Simulation summary

LaY₃S₆ in P2₁/m, at 600 K
functional: r²SCAN
cubic anharmonic force as a percentage of the harmonic force at classical thermal displacements: 24
4ph percentage of the scattering rate of heat-carrying modes: 8
off-diagonal contribution to lattice thermal conductivity in percent: 17

MnO(SeO₄) in C2/c, at 600 K
functional: r2SCAN+U
cubic anharmonic force as a percentage of the harmonic force at classical thermal displacements: 22
4ph percentage of the scattering rate of heat-carrying modes: 17
off-diagonal contribution to lattice thermal conductivity in percent: 13

Na3Ca3InP4 in P63mc, at 300 K
functional: r²SCAN
cubic anharmonic force as a percentage of the harmonic force at classical thermal displacements: 21
4ph percentage of the scattering rate of heat-carrying modes: 14
off-diagonal contribution to lattice thermal conductivity in percent: 33

L12 TaRh₃, at 600 K
functional: r²SCAN
cubic anharmonic force as a percentage of the harmonic force at classical thermal displacements: 18
4ph percentage of the scattering rate of heat-carrying modes: 26
off-diagonal contribution to lattice thermal conductivity in percent: 2